DFT results

Task: estimate the HSE06 result for LiAl(SO4)2 [C2/m].
Answer: formation energy per atom -1.9 eV per atom

Task: estimate the PBE result for K3VS4 (tripotassium tetrathiovanadate) [Cmc2_1, no. 36].
Answer: formation energy per atom -1.2 eV per atom

Q: What does r2SCAN give for Ru2Si [I4/mmm]?
A: The formation energy per atom is -0.4 eV per atom.

Task: estimate the r2SCAN result for NiPd2Bi2 [P-6m2].
Answer: formation energy per atom -0.1 eV per atom

Q: What does PBE give for NdBi2O4I [P4/mmm, no. 123]?
A: The formation energy per atom is -1.9 eV per atom.

Q: What does r2SCAN+D4 give for P2ICl7 [P2_1, no. 4]?
A: The formation energy per atom is -0.7 eV per atom.

Q: What does r2SCAN+rVV10 give for La2MgPdO6 [R-3]?
A: The formation energy per atom is -2.8 eV per atom.

Task: estimate the r2SCAN+U result for Ca4UO5 [R-3m, no. 166].
Answer: formation energy per atom -3.1 eV per atom

Q: What does HSE06 give for CuHf2N3 [Cmc2_1, no. 36]?
A: The formation energy per atom is -1.1 eV per atom.

Task: estimate the PBE result for EuIn4 [C2/m, no. 12].
Answer: formation energy per atom -0.3 eV per atom

Q: What does r2SCAN give for Sr6ThO8 [Cmmm, no. 65]?
A: The formation energy per atom is -3.1 eV per atom.

Task: estimate the r2SCANh result for ZnAlAsTe [Pmn2_1, no. 31].
Answer: formation energy per atom -0.6 eV per atom

Q: What does r2SCAN+rVV10 give for Ag2CuPS4 [Pmn21]?
A: The formation energy per atom is -0.3 eV per atom.

Q: What does HSEsol give for Cs2RbI3 [C2/m]?
A: The formation energy per atom is -1.7 eV per atom.

Task: estimate the r2SCAN result for GdPd2Pt2 [Cmmm, no. 65].
Answer: formation energy per atom -0.8 eV per atom

Q: What does r2SCAN+U give for LiNi2ScO4 [Cmmm, no. 65]?
A: The formation energy per atom is -2.2 eV per atom.

Q: What does r2SCAN+U+rVV10 give for Na2MnF5 [P-1]?
A: The formation energy per atom is -2.9 eV per atom.

Task: estimate the r2SCAN+D4 result for AsOBr3 [Pnma].
Answer: formation energy per atom -0.5 eV per atom

Q: What does r2SCAN+rVV10 give for BaHAt [P4/nmm, no. 129]?
A: The formation energy per atom is -1.3 eV per atom.

Task: estimate the r2SCAN+U result for Mg3CoO4 [Pm-3m, no. 221].
Answer: formation energy per atom -2.6 eV per atom

Q: What does optB86b-vdW give for NaReO4 (sodium rhenate(VII)) [I-4, no. 82]?
A: The formation energy per atom is -1.9 eV per atom.
As measured, NaReO4 (I41/a) has a formation enthalpy of -249.4 kcal/mol (298 K).

Task: estimate the LAK result for NaBeP [P6_3/mmc, no. 194].
Answer: formation energy per atom -0.6 eV per atom

Task: estimate the r2SCAN result for LaIr2PtIn4 [P4/mmm, no. 123].
Answer: formation energy per atom -0.6 eV per atom

Task: estimate the PBE0 result for K2MgF4 [I4/mmm].
Answer: formation energy per atom -3.3 eV per atom